DFT results

Calculations on Si: silicon with 1 As and 1 B added, and 3 Si removed, structure f88681 with PBEsol yield a relative energy (starting structure = 0) of -0.31 eV.